PET-OMat-S (machine-learned potential) gives a (110)-oriented surface of alpha-stannous sulfide (5.7 Å thin film) a surface energy of 0.39 J/m².
DFT-r2SCAN gives the (100) surface of rutile-type ZrO2 (P42/mnm) (4.9 Å film) (remark: doubtful: it includes the strain energy of another functional's geometry) a surface energy of 1.25 J/m². When ZrO2 (phase not stated) is measured, the mean surface energy is 0.6 J/m².
PET-OMat-S (machine-learned potential) gives a (001)-oriented surface of body-centered tetragonal indium metal (6.8 Å thin film) a surface energy of 0.32 J/m². As measured, In (I4/mmm) has a mean surface energy of 0.63 J/m² (generally measured just below melting point).
DFT-PBEsol gives a (11-20)-oriented surface of ordered Cd0.5Hg0.5Te (P3m1, no. 156) (4.6 Å thin film) a surface energy of 0.17 J/m².